CeK2ScTe4 (space group P2/m, monoclinic)
functional: r²SCAN+rVV10
Sc 3d-band center vs. VBM (occupied states): -2.45 eV
number of electrons in occupied 5s states per Te atom: 1.7
Te 5s-band center vs. VBM (occupied states): -10.75 eV
number of electrons in occupied 5p states per Te atom: 4.8
Te 5p-band center vs. VBM (occupied states): -2.34 eV

C10H10F2O4S2 (space group P-1, triclinic)
functional: r²SCAN+rVV10
elastic stiffness C44: 5.6 GPa
elastic stiffness C55: 5.2 GPa
elastic stiffness C66: 6.9 GPa
elastic stiffness C14: -2.9 GPa
elastic stiffness C15: 1.7 GPa
elastic stiffness C16: -2.6 GPa